First-principles data

Calculations on Al on N's site (2.1 Å into the amorphous Al2O3 from the electrode's outer plane; nearest its centre are Al at 0.0 Å, O at 1.9 Å and O at 1.9 Å) in a stack of amorphous Al2O3 between TiN(001) electrodes with 5.2 more O per nm² with PBEsol on r2SCAN geometries (remark: atoms' shifts narrowly missed their lab check; one small model of the interface; the stack has a lower, rebuilt form; includes a wider rearrangement of the stack; atoms move off their sites) yield an initial-state O 1s binding-energy shift caused by the defect (one atom 1.9 Å from the defect's centre, the 4th highest in value of 4 sorts there) of 0.38 eV, a defect-induced O 1s BE shift without final-state effects (one atom 1.9 Å from the defect center, 3rd highest signed value of the 4 site types there) of 0.60 eV, an initial-state contribution to the defect-induced O 1s binding-energy shift ΔE_B of an individual atom 1.9 Å from the defect center (algebraically 2nd highest of 4 distinct shifts at that distance) of 1.08 eV, an initial-state O 1s BE shift due to the defect for the atom with the highest of 4 distinct values 1.9 Å from its center of 2.63 eV, an initial-state O 1s XPS shift produced by the defect at a single atomic site 2.0 Å from its center of 1.19 eV and an initial-state O 1s XPS shift produced by the defect at a single atomic site 2.1 Å from its center of 1.39 eV.